Computed values

At the PET-OMat-S (machine-learned potential) level, anti-CdI2-type disilver fluoride shows a lowest zone-center optical phonon frequency (negative if imaginary) of 76.74 cm^-1. According to PET-MAD-S 1.6 (machine-learned potential), PbLiH<sub>3</sub> in Pm-3m, #221 has a lowest zone-center optical phonon frequency (negative if imaginary) of -368.6 cm^-1. According to DFT-PBE, TiZrN<sub>2</sub> in P4/mmm, #123 (-0.5% strain applied along the [001] axis) has a lowest zone-center optical phonon frequency (negative if imaginary) of 219.5 cm^-1. At the PET-OMAD-S (machine-learned potential) level, Cd<sub>2</sub>RbAsTe in I-4m2, #119 shows a lowest zone-center optical phonon frequency (negative if imaginary) of -25.29 cm^-1. According to PET-OMat-S (machine-learned potential), Ru<sub>4</sub>GePb in P-6, #174 has a lowest zone-center optical phonon frequency (negative if imaginary) of -59.04 cm^-1. At the DFT-PBEsol level, RuFeS4 in P2/m (+1% biaxial strain in the (010) plane) shows a lowest zone-center optical phonon frequency (negative if imaginary) of 179.9 cm^-1. According to PET-OMat-S (machine-learned potential), ZnLa<sub>4</sub>CaSe<sub>8</sub> in I-4, #82 has a lowest zone-center optical phonon frequency (negative if imaginary) of -26.42 cm^-1. At the PET-OMat-S (machine-learned potential) level, V<sub>3</sub>HfO<sub>8</sub> in Pmmm, #47 shows a lowest zone-center optical phonon frequency (negative if imaginary) of 35.03 cm^-1. According to Buckingham (force field), titania-II (+0.5% strain applied along the [001] axis) has a lowest zone-center optical phonon frequency (negative if imaginary) of 225.1 cm^-1. According to PBE+D3(BJ), 1T-tin(IV) sulfide (-1.6% biaxial strain parallel to (0001)) has a lowest zone-center optical phonon frequency (negative if imaginary) of 206.2 cm^-1 and a mean clamped-ion dielectric constant of 7.877. In experiments on unstrained SnS2 (P-3m1), the electronic permittivity is 5.7 (along c, infrared reflectivity). At the PET-MAD-S 1.6 (machine-learned potential) level, CsCl-type ruthenium aluminide (+0.8% strain applied along the [001] axis) shows a lowest zone-center optical phonon frequency (negative if imaginary) of 317.7 cm^-1. According to DFT-r2SCAN, argutite (germanium oxide) (+0.8% biaxial strain parallel to (001)) has a lowest zone-center optical phonon frequency (negative if imaginary) of 170.2 cm^-1.